Simulation summary

We ran r2SCAN+rVV10 on a (001)-oriented surface of MoCs2S4 (Pnma, No. 62) (top layer Cs, then 2 S) and found that its surface energy is 0.20 J/m2.
When a (111)-oriented surface of ZnCu2Zr (Fm-3m, No. 225) (top layer Cu, then Zn and, on the other side, top layer Zr, then Cu) is calculated with DFT (r2SCAN), the mean surface energy is 1.94 J/m² and the mean tensile surface stress averaged over directions is 3.1 N/m.
We ran r2SCAN with HSE06 band edges on the point defect V_{O} in MgCu2O4 (I41/a, No. 88) (in equilibrium with the host's decomposition products) (remark: further charges may be stable) and found that its formation energy with Fermi level at valence band top (charge +2) is -0.36 eV, its formation energy with Fermi level at valence band top (charge +1) is 0.45 eV and its formation energy with Fermi level at valence band top (charge 0) is 1.80 eV.
When the point defect N_{Se} in CoPSe (Pbca, No. 61) (in the growth regime where the defect forms most readily) is calculated with r2SCAN with HSE06 band edges (remark: further charges may be stable), the formation energy with Fermi level at valence band top (charge 0) is 3.30 eV and the formation energy with Fermi level at valence band top (charge -1) is 3.88 eV.
When YLiBr4 (P2/m, No. 10) is calculated with hybrid DFT (HSE06), the calculated layer band gap is 4.44 eV.
We ran r2SCAN with HSE06 band edges on the point defect Li_{Ca} in ordered Sr0.5Ca0.5CO3 (Pmc21, No. 26) (remark: further charges may be stable) and found that its unpaired electrons (charge 0) is 1 and its unpaired electrons (charge -1) is 0.00.
We ran r2SCAN+rVV10 on a (110)-oriented surface of BeZn3Te4 (I-42m, No. 121) (top layer ZnBeTe2, then Te, from the bulk band edges) and found that its electron affinity is 3.14 eV.
We ran DFT (r2SCAN) on a (031)-oriented surface of In3Ir2TiHf2 (Amm2, No. 38) (top layer Ir, then Ir and Hf and, on the other side, top layer 2 In, then In) and found that its mean surface energy is 1.71 J/m² and its mean tensile surface stress averaged over directions is 2.2 N/m.
We ran r2SCAN+rVV10 with HSE06 band edges on the point defect In_{Zn} in In2Zn3Se6 (R3, No. 146) (in the growth regime where the defect forms most readily) and found that its formation energy with Fermi level at valence band top (charge +1) is -1.16 eV and its formation energy with Fermi level at valence band top (charge 0) is 0.71 eV.
When a (10-1)-oriented surface of Bi2Ba2O5 (P21/c, No. 14) (top layer BaO, then Bi) is calculated with DFT (r2SCAN), the surface energy is 0.53 J/m2.
We ran hybrid DFT (HSE06) on a (010)-oriented surface of CdMg2S3 (Fdd2, No. 43) (top layer MgCdS2, then S, from the bulk band edges) and found that its ionization potential is 7.10 eV.
When the point defect V_{H} in Ba2NH (R-3m, No. 166) (in the growth regime where the defect forms most readily) is calculated with r2SCAN with HSE06 band edges, the formation energy with Fermi level at valence band top (charge +1) is -1.19 eV and the formation energy with Fermi level at valence band top (charge 0) is 0.79 eV.
We ran DFT (r2SCAN) on the random-alloy phase of V0.5Ti1.5GeC (P63/mmc, No. 194) and found that its formation energy is -0.79 eV/atom.
When a (110)-oriented surface of InPd2Ca5 (I4/mcm, No. 140) (top layer Pd, then Ca4Pd2) is calculated with DFT (r2SCAN), the work function is 3.26 eV.
When Sb on Te's site in SrTe2F10 (C2/c) is calculated with hybrid DFT (HSE06), the transition level above valence band (+1/-1) is 3.05 eV and the transition level below conduction band (+1/-1) is 3.51 eV.
When the (110) surface of Mn2RuSi (F-43m) (ending in Mn2RuSi over Mn2RuSi) is calculated with DFT (r2SCAN), the moment within spheres of topmost atoms (Mn) is 3.78 μB.
We ran r2SCAN with HSE06 band edges on Mg vacancy in bridgmanite (MgSiO3) (Pnma) (remark: further charges may be stable) and found that its emission width at 300 K (electron capture at charge -1) is 0.88 eV.
When a (100)-oriented surface of Cr4CoZnO8 (F-43m, No. 216) (top layer half a layer of Co, then Cr2O2, from the bulk band edges) is calculated with r2SCAN+U, the ionization potential is 5.14 eV.
When V_{Zn}–Cl_{Se} in ZnSe is calculated with hybrid DFT (HSE06) (remark: the host may rearrange around Cl_Se–v_Zn(+1)), the net spin moment (charge +1) is 0 μB.
When GeSiSe3 (C2/m) is calculated with r2SCAN+rVV10, the shortest contact between layers is 3.55 Å.
We ran hybrid DFT (HSE06) on a (201)-oriented surface of CuYSe2 (C2/m, No. 12) (top layer CuSe, then Y, from the bulk band edges) and found that its electron affinity is 3.09 eV.
We ran r2SCAN with HSE06 band edges on the point defect V_{Mg} in Mg3TeO6 (R-3, No. 148) (in the growth regime where the defect forms most readily) and found that its formation energy with Fermi level in mid gap is 2.96 eV.
We ran r2SCAN+rVV10 on a (100)-oriented surface of K3BS3 (P21/c, No. 14) (top layer K, then S) and found that its tensile surface stress averaged over directions is 0.5 N/m.
When the (22-1) surface of KYW2O8 (C2/c) (ending in half a plane of O over O, KWO, half a plane of O and YO, from the bulk band edges) is calculated with DFT (r2SCAN), the electron affinity is 3.81 eV.